Simulation summary

Task: estimate the LDA result for MoRu intermetallic (space group Pm-3m, no. 221).
Answer: volume per atom 14.3 Å3/atom

Task: estimate the PBEsol result for the strontium palladium arsenide Sr₂Pd₄As₃ (space group I-4m2, no. 119) (+0.5% biaxial strain in the (001) plane).
Answer: density of states within about 0.2 eV of the Fermi energy 0.439 states/eV per atom, elastic strain energy 0.278 meV atom⁻¹ and mean biaxial stress (tension positive) 0.666 GPa

Task: estimate the optB88-vdW result for SnSSe (space group I2₁2₁2₁, no. 24) (remark: doubtful: it relaxed to a cell whose proportions differ from the given one's by over 8%).
Answer: volume per atom 29.8 Å3/atom

Q: What does HSE12 give for C₁₂H₁₀Cl₂HgN₂O₄ (space group P-1, no. 2) (at 1 GPa)?
A: The calculated band gap E_g is 3.67 eV.

Q: What does r2SCAN give for the beryllium copper lead selenide BeCu₂PbSe₄ (space group C2, no. 5)?
A: The density is 6.123 g/cc and the nearest-neighbor distance averaged over all atoms is 2.356 angstrom.

Task: estimate the DD-r2SCANH result for HfZrMo4O16 (space group C2/m).
Answer: calculated minimum vertical band gap 5.230 eV

Task: estimate the r2SCAN result for Ba₃Sr₃Pb₂SbGe₃ (space group C2, no. 5).
Answer: E_form -0.74 eV/atom

Task: estimate the HSE06 result for Ti₅WMn₄ intermetallic (space group P4/mmm, no. 123) (at 4 GPa).
Answer: density of states within about 0.2 eV of the Fermi energy 0.643 states/eV per atom

Task: estimate the LDA result for CoMnS3 (space group P21/m).
Answer: density of states within about 0.2 eV of the Fermi energy 0.501 states/eV per atom, spin polarization around the Fermi energy -12.09 % and maximum local spin moment 2.079 Bohr magnetons

Task: estimate the MACE-MPA-0 (machine-learned potential) result for the titanium molybdenum tantalum carbide TiMoTaC₃ (space group P3m1, no. 156).
Answer: lowest Γ-point phonon frequency excluding acoustic modes (imaginary reported as negative) 71.17 cm^-1

Q: What does PET-MAD-S 1.6+D3(BJ) (machine-learned potential) give for the magnesium cadmium mercury telluride MgCdHg₂Te₄ (space group R3m, no. 160)?
A: The bulk modulus B is 40 GPa.

Q: What does PBEsol give for Cu₂MnSiS₃Se (space group Cm, no. 8)?
A: The volume per atom is 18.7 Å3/atom.

Task: estimate the PBEsol+U result for K₂H₄CoS₂O₁₀ (space group P-1, no. 2).
Answer: maximum local spin moment 2.691 Bohr magnetons

Q: What does vdW-DF3-opt2 give for the silver bismuth telluride AgBiTe₂ (space group R-3m, no. 166) (started as P-3m1) (remark: doubtful: it includes the strain energy of another functional's geometry)?
A: The total-energy difference E − E_R3m is -187.6 meV atom⁻¹.

Q: What does PBEsol give for Hg2Zn3S4Se (space group I-4m2)?
A: The unit cell dimension a is 3.955 angstrom, the unit cell dimension c is 28.40 angstrom, the density is 6.016 g/cc and the nearest-neighbor distance averaged over all atoms is 2.389 angstrom.

Task: estimate the r2SCAN result for Sc₄Pt₂PdNi intermetallic (space group R-3m, no. 166).
Answer: density 8.813 g/cc, nearest-neighbor distance averaged over all atoms 2.779 angstrom, unit cell dimension a 4.609 angstrom, unit cell dimension c 22.58 angstrom and average distance from the Ni site to its 8 nearest neighbors 2.798 angstrom

Task: estimate the PBEsol result for PbBeSSe (space group Cm, no. 8).
Answer: CBM effective mass 0.61 mₑ

Task: estimate the r2SCAN result for the palladium copper telluride PdCu₂Te₆ (space group P-31m, no. 162) (+0.5% biaxial strain in the (0001) plane).
Answer: unit cell dimension a 7.013 angstrom, unit cell dimension c 5.109 angstrom, density 7.625 g/cc, nearest-neighbor distance averaged over all atoms 2.710 angstrom, smallest first-neighbour distance of copper 2.714 angstrom and longest Cu–neighbour distance in the first coordination sphere 2.714 angstrom

Q: What does r2SCAN give for corundum-type In₂O₃ (+0.75% shear strain between [0001] and [1-100])?
A: The elastic strain energy is 0.143 meV atom⁻¹ and the τ_shear is 0.495 GPa.

Q: What does PET-OMat-S (machine-learned potential) give for Ga₄AlAsSb₄ (space group Imm2, no. 44)?
A: The bulk modulus B is 47 GPa.

Q: What does PBEsol give for the chromium boride Cr₅B₃ (space group I4/mcm, no. 140) (at 12 GPa)?
A: The density of states within about 0.4 eV of the Fermi energy is 0.755 states/eV per atom.

Task: estimate the mBEEF result for ZrZn₂ intermetallic (space group Fd-3m, no. 227) (on the lattice of ZrCo2).
Answer: density of states within about 0.2 eV of the Fermi energy 0.966 states/eV per atom

Task: estimate the PBEsol result for LaMnIn₅ intermetallic (space group P4/mmm, no. 123) (+1% biaxial strain in the (100) plane).
Answer: magnetic moment per atom 0.38 Bohr magnetons per atom

Q: What does r2SCAN give for the chromium tantalum niobium germanide CrTa₄NbGe₆ (space group P2/m, no. 10)?
A: The magnetic moment per atom is 0.24 Bohr magnetons per atom.